Simulation summary

compound  symmetry  method  computed direct band gap [eV]
N3 Ta1 Ti1  R-3  r²SCAN  1.47